First-principles data

Task: estimate the HSE06 on r²SCAN geometries result for the metal atom (of those within 4 Å) whose 1s level changes most at an O vacancy (charge +2) in amorphous InGaZnO4 (cooled at 270 K/ps) (remark: such values missed their lab check, which had only other elements; a learned potential made the glass; some sites aren't minima in HSE06; some sites include a lasting rearrangement of the glass).
Answer: ¹¹⁵In NMR quadrupolar coupling magnitude abs(C_Q), averaged over 14 In sites 307 MHz, smallest absolute ¹¹⁵In quadrupole coupling constant C_Q among 14 sites where the atom is In 137 MHz, highest absolute value of C_Q(¹¹⁵In) across 14 sites occupied by indium 535 MHz, 1σ spread in the magnitude of C_Q(¹¹⁵In) across 14 In sites 107 MHz and average magnitude of C_Q = e²qQ/h for ¹¹⁵In over the 8 sites with In–O coordination number 5 287 MHz